DFT results

crystal & symmetry & case & theory & remark & result \\
\hline
Ti10Si7 & P-31m & neutral Si interstitial, 34-atom cell, Si-rich & r²SCAN+D3(BJ)-ATM & - & formation energy E_f -0.42 eV \\
NbMoSe₃Te & P3̄m1 & arsenic on the selenium site (site 3 of 3), on 1 of 18 sublattice sites & r²SCAN+rVV10 & - & unit cell dimension a 3.441 angstrom; cell parameter along the c axis 26.46 angstrom; mean dopant-site bond length (CN = 3) 2.551 angstrom; relative variation of the volume per atom -0.360 % \\
TaW3S2Se6 & P-6m2 & As substituting for Se (site 1 of 3), 1 in 18 & rVV10 & - & D(E) averaged from about 0.4 eV below to about 0.4 eV above EF 0.215 states/eV per atom \\
YNi₂Zn₄ & I4/mmm & - & PET-OMat-S (machine-learned potential) & - & compression modulus 103 GPa \\
ordered Hf₀.₅Ti₁.₅P & I4mm & neutral phosphorus vacancy (next to 1 Hf and 8 Ti), 30-atom cell, μi = μi(pure element) & SevenNet-l3i5 (machine-learned potential) & - & formation energy E_f 4.26 eV \\
MgGa₂Al₂(100) & I4/mmm & 6.2 Å thick & PBEsol+D3 & - & D(E) averaged from about 0.2 eV below to about 0.2 eV above EF 0.387 states/eV per atom \\
FeIrCo₄(110) & Pmmm & 6.2 Å thick & PBEsol & not the ground state & mean nearest-neighbor separation 2.450 angstrom; extent of the slab's atomic coordinates along the surface normal 4.144 angstrom; minimum distance between any two atoms 2.404 angstrom \\
Mg₇Sc & I4/mmm & neutral magnesium vacancy (next to 12 Mg), 72-atom supercell & TASK & - & D(E) averaged from about 0.4 eV below to about 0.4 eV above EF 0.460 states/eV per atom \\
ordered MoSe₀.₅Te₁.₅ & P2/m & - & r²SCAN+rVV10 & - & unit cell dimension a 6.022 angstrom; b-axis lattice constant 3.481 angstrom; cell parameter along the c axis 13.98 angstrom \\
Ba3Ca & P4/mmm & (110) surface, 13.5 Å film & optB88-vdW & doubtful: it includes the strain energy of another functional's geometry & surface energy 0.39 J m-2 \\
LuAlSi & Cmcm & - & HSE06 & - & calculated VBM–CBM gap 0.00 eV \\
Y₃Se₂(101̄1) & R3̄c & 8.5 Å thick & HSE06 & - & calculated VBM–CBM gap 0.00 eV \\
TaMo₃Se₈ & P6̄m2 & - & r²SCAN+D3(BJ) & - & unit cell dimension a 3.341 angstrom; cell parameter along the c axis 25.91 angstrom \\
Na₅AgAs₂S₈ & Pm & - & M08-HX & - & strong-absorption onset (α = 10 μm⁻¹) 5.519 eV; spectral reflectance at 589 nm 8.790 %; optical constant n at 589 nm 1.843; optical constant n at 193 nm 2.108; imaginary part of the refractive index at 193 nm 0.430 \\
Ir₄Ni & R3̄m & - & MS-B86bl & - & D(E) averaged from about 0.2 eV below to about 0.2 eV above EF 1.098 states/eV per atom \\
monoclinic gallium telluride & C2/m & indium on the tellurium site (site 3 of 3), on 1 of 18 sublattice sites & rVV10 & - & substitution energy 1.93 eV \\
Zr₃Pt₂AuAl₃ & P31m & - & HSE06 & - & D(E) averaged from about 0.4 eV below to about 0.4 eV above EF 0.396 states/eV per atom \\
potassium fluoride (KF) & Pm3̄m & (110) surface plane, 9.0 Å thick & WC & - & surface energy 0.36 J m-2 \\
Ti₃MoCo₂(101) & P4/mmm & 11.4 Å thick & HSE06 & - & D(E) averaged from about 0.2 eV below to about 0.2 eV above EF 0.545 states/eV per atom \\
Ti₈V₄Pd₃Au & Cm & - & r²SCAN & - & average volume per atom 15.2 Å3/atom \\
In₂TeMoO₈ & Cmmm & - & PBEsol & - & average volume per atom 12.5 Å3/atom \\
BaGaP₂O₈ & P3̄ & - & HSE06 & - & D(E) averaged from about 0.4 eV below to about 0.4 eV above EF 0.506 states/eV per atom \\
Zn₆GeO₈ & Fm3̄m & - & PBEsol & - & electron effective mass 0.22 m₀ \\
PtSbAs(001) & P2₁3 & 12.4 Å thick & PET-MAD-S 1.6 (machine-learned potential) & - & surface energy 1.02 J m-2 \\